Simulation summary

Compound & Space group & Case & Functional & Remark & ¹⁷O principal hyperfine coupling constant (smallest in magnitude) [MHz] & ¹⁷O A-tensor eigenvalue of intermediate magnitude [MHz] & ¹⁷O A-tensor eigenvalue of largest magnitude [MHz] & Core contribution to the ¹⁷O Fermi contact term [MHz] \\
\hline
monoclinic HfO2 & P21/c & Mg on Hf's site next to S on O's site, charge +1, spin 1/2, on the O site with 3 Hf at a mean 2.08 Å, about C1 symmetry, nucleus: O with 3 Hf at 2.10 to 2.18 Å and 1 Mg at 2.13 Å, 2.92 Å from the atom with the most spin & HSE & this charge is never the stable one & -4.61 & -4.72 & -13.7 & 2.23 \\